Compound; Symmetry; Case; Functional; Remark; Result
bixbyite In2O3; Ia-3, no. 206; Te atom occupying an O lattice site (Te_O), net spin 0 μB at charge +4 and 1 μB at charge +3; r²SCAN + one-dimensional multiphonon theory with HSE06 coupling; "it has rearranged away from the named sites; one charge is never the lowest (negative U); from an extrapolated curve; near or past the s-wave limit, so it only shows fast capture; such values missed their lab check badly, and real capture can be far faster"; direct nonradiative multiphonon electron capture cross section at T = 300 K, initial charge state +4 8.1e-14 cm²
amorphous In-Ga-O with In:Ga = 3:1; -; "O atom (bonded to 4 In; to 3 In without the defect; 3.54 Å from the defect) at an O vacancy with one H 3.6 Å away (charge -1; as H on metal; the missing O was bonded to 3 In and 1 Ga; the metals nearest to the vacant site are Ga at 1.3 Å, In at 1.7 Å, In at 2.6 Å, In at 2.6 Å and In at 3.7 Å)"; HSE06 on r²SCAN geometries; "such values missed their lab check; a learned potential made the glass; metals trap two of the electrons, and in HSE06 such forms are almost never as stable as charge +1"; ¹⁷O NMR quadrupolar coupling parameter C_Q -2.67 MHz
interstitial Ti in amorphous SiO2; -; charge +2, Fermi level at mid-gap, mean over cells' lowest sites; r2SCAN; "not checked against measurements; a learned potential made the glass"; "formation energy in the Ti-rich limit (bulk Ti reference) 1.54 eV; E_sol (ref. free Ti atom) -3.10 eV"
hydroxylated wurtzite ZnO(0001) with 5.6×10¹⁴ cm⁻² bridging OH groups; -; reaction O-H* + InCp → O-In* + CpH (first ligand exchange), 1.08 nm² cell; HSE06-D3(BJ)//r²SCAN+rVV10; "not checked against measurements; the polar slab has an unscreened field"; "energy change on going from the separated reactants to the separated products -0.02 eV; product-complex energy relative to the separated reactants (products adsorbed, not yet desorbed) -0.53 eV; E_des of the gaseous product 0.51 eV"
α-cristobalite SiO2(101) at a hydroxyl coverage of 4.9 nm⁻² (one OH per silanol Si); -; "reaction O-Ta(NtBu)(NEtMe)2* + H2O → O-Ta(NtBu)(NEtMe)(OH)* + HNEtMe (co-reactant's ligand exchange; following O-H* + Ta(NtBu)(NEtMe)3 → O-Ta(NtBu)(NEtMe)2* + HNEtMe; the grafted Ta is bonded to one O of the surface), 1.63 nm² cell"; r²SCAN+rVV10; the reference surface relaxed to a lower form; lower limit of the transition-state imaginary vibrational frequency 273 cm^-1
antiparallel bilayer of GaSe-type AlSe on HfSe2 sliding from AbC AccA to AbC BaaB stacking; -; sites lettered from the bottom, anions in capitals, strained to a common lattice; optB86b-vdW; "not checked against measurements; sensitive to the choice of valence shells"; "interlayer binding energy (in AbC AccA stacking) 20.64 meV/Å²; energy barrier to sliding out of AbC AccA stacking 20.74 meV per unit cell; ΔE_slide/A out of AbC AccA stacking 1.712 meV Å⁻²; ΔEs per unit cell, starting from AbC BaaB stacking 7.28 meV per unit cell; maximum interlayer shear stress for sliding out of AbC AccA stacking 345 MPa"
rhombohedral LaAlO3; R-3c, no. 167; Mg–H complex (Mg_Al–H_i), charge 0, C1 symmetry; r2SCAN; may depend on the cell's size and k-points; "H–O bond length at the defect 0.987 Å; H···O distance from the defect H atom to the nearest acceptor it points toward 1.695 Å; Mg–H bond length at the defect 1.888 Å; total spin moment m_spin 0 μB"
sinoite (Si2N2O); -; Bi atom occupying a Si lattice site (Bi_Si), charge 0, spin 1/2, about C1 symmetry; PBEsol on HSE06 geometries; -; "total spin population on the Bi atoms 0.21 electrons; total spin population on the N atoms 0.47 electrons; total spin population on the O atoms 0.29 electrons; total spin population on the Si atoms 0.03 electrons"
cubic Mo; Im-3m, no. 229; W_Mo + N_i defect complex, 108-site supercell, 3.55 Å apart, sharing 2 host neighbours, N beside 6 Mo; r2SCAN; -; minimum N-Mo distance 1.94 Å
hydroxylated m-ZrO2(-111) with 2.3 terminal OH, 2.3 bridging OH and 2.3 H2O per nm²; -; "surface O atom (bonded to H and Zr, and to In of the adsorbate; level with the adsorbate-free surface's top heavy atom) beside the adsorbed product of the step O-H* + InMe3 → O-InMe2* + CH4, coverage 0.75 per nm²"; r²SCAN ΔSCF on r²SCAN+rVV10 geometries; "its lab check passed, but had no case like this; the product may have lower forms"; "O 1s binding energy (referenced to the vacuum level of the adsorbate-free surface, calibrated to one measured line) 536.06 eV; O 1s binding energy shift relative to the substrate peak 1.55 eV; ΔBE_initial(O 1s) vs. substrate peak 0.37 eV; relaxation contribution to the O 1s chemical shift with respect to the substrate peak 1.18 eV"
zinc-blende SiC (3C, F-43m) with 3.12% V substitution on the Si sublattice (1.5×10²¹ dopants/cm³); -; periodic array of neutral dopants, at the undoped r2SCAN lattice, site symmetry -42m; r2SCAN; "not checked against measurements; another form is close in energy, and other methods may prefer it"; "interatomic distance from V averaged over its first nearest neighbors (1NN) 1.965 Å; off-site displacement of the vanadium atom 0.00 Å; net magnetic moment per dopant 1 μB; mean bond distance between the atom to be replaced and its first neighbours in the perfect host crystal 1.887 Å; mean linear strain ε_lin if the fixed-cell constraint were released 0.197 %; ratio of linear lattice strain to dopant concentration, ε/N 1.30 Å3"
Ru(0001) covered by a quarter monolayer of hcp-hollow O in a (2×2) structure; -; "gain peak (mostly the antisymmetric C-H stretch of CH3 bonded to N; the lower in wavenumber of 2 such) in the infrared difference spectrum (after less before, reacting groups only, field normal to the surface, 20 cm-1 line width) of the step Hf(NMe2)4 → Hf(NMe2)3* + NMe2*, 1.0 nm² cell"; r²SCAN+rVV10; "such values missed their lab check in r2SCAN+rVV10; the product may have lower forms"; harmonic frequency 3046 cm^-1
freestanding (010)-oriented HfO2 thin film 6 cation layers thick, cut from the ferroelectric orthorhombic Pca2_1 phase; -; polar axis c, with 1 NH3 taken up on each face per 26 Å² cell; HSE06 on r²SCAN+rVV10 geometries; "not checked against measurements; sensitive to the arrangement of H; the k-mesh can miss a band edge"; electron affinity referenced to the mean vacuum level of the two surfaces 0.79 eV
otherwise clean AlN(10-10) surface; -; reaction Cl* + H* → HCl(g) (recombinative desorption) at two top atoms that face each other across a trough (Al-Cl and N-H), 1.23 nm² cell; r²SCAN+rVV10; -; Δμz per cell (z outward, surface after the step minus surface before, any gaseous product removed) 0.27 e Å
TaN; P-62m; Cr migration by the vacancy mechanism, on Ta's site, paired with a vacancy of Ta, rich limits set by the pure elements or spontaneous vacancies, ignoring other compounds; PBEsol on r²SCAN geometries; "the same calculation in r2SCAN missed its lab check; may not be converged with the cell's size; diffusion in real samples may be far faster"; "Ea for diffusion, equilibrium cv, Ta-rich 7.43 eV; Ea for diffusion, equilibrium cv, N-rich 4.75 eV"
amorphous In-Ga-Zn oxide (In:Ga:Zn = 2:1:2); -; O atom (bonded to 1 In, 1 Ga and 2 Zn at 1.88 to 2.27 Å), defect-free, quenched sample 5; r²SCAN with semicore states; "such values missed their lab check; a learned potential made the glass; the sign means little, as η is near 1"; ¹⁷O NMR quadrupolar coupling parameter C_Q -2.58 MHz